PET-OMat-S (machine-learned potential) gives monoclinic MoMn<sub>3</sub>B<sub>4</sub> (space group Pm) a V/N of 9.0 Å³ per atom.
HSE06@PBE predicts that monoclinic Al<sub>6</sub>AsP<sub>5</sub> (space group Cm) (-2% axial strain in the [001] direction) has a calculated electronic band gap of 2.04 eV.
SCAN+rVV10 predicts that orthorhombic Cd<sub>5</sub>Cu (space group Pmmm) (remark: doubtful: it includes the strain energy of another functional's geometry) has a ΔE (vs. P4/mmm phase) of -11.21 meV atom⁻¹.
HSE06 gives triclinic CdS<sub>2</sub>O<sub>7</sub> (space group P-1) a calculated electronic band gap of 6.26 eV.
r2SCAN+D3(BJ) predicts that monoclinic SeBr<sub>3</sub> (space group Cm) (remark: doubtful) has a conduction-band effective mass of 1.56 m0.
r2SCAN predicts that Ca2RhZnO6 (space group C2/m) (at 10 GPa) (remark: doubtful: two programs disagree under PBEsol) has a magnetic moment per atom of 0.30 μB/atom.
r2SCAN gives hexagonal Zr<sub>6</sub>GaSi (space group P-6m2) an electronic density of states near the Fermi level (within about 0.2 eV) of 0.587 states/eV per atom.
PET-OMat-S (machine-learned potential) predicts that TiNb2C2 (space group P4/mbm) has a V/N of 11.8 Å³ per atom.